Calculated properties

amorphous CaMgSi2O6 network, one H2 molecule, at one cell's bottleneck, in a ring of 2 Ca, 1 Mg, 4 Si and 7 O atoms, centred 1.47 Å from the nearest atom of the undisturbed glass, closest contact H to O 1.75 Å by PBE0-D3(BJ) on r2SCAN+rVV10 geometries (remark: not checked against measurements; a learned potential made the glass; bonds of the glass change) -> ETS − E_gas for permeation (TS: highest point of the easiest path through the glass, gas: free-gas reference state) 0.84 eV, energy barrier for diffusion along the easiest path through the glass (highest point minus lowest-energy site) 1.08 eV